Computed values

| Compound | Functional | CO binding strength [kJ mol⁻¹] | N<sub>2</sub> binding strength [kJ mol⁻¹] | CO<sub>2</sub> binding strength [kJ mol⁻¹] | Maximum free sphere diameter D<sub>f</sub> [Å] |
|---|---|---|---|---|---|
| Cu-[Ga]-CHA zeolite with 1 Ge | PBE-D4 | 151 | 72.3 | 41.3 | 3.1 |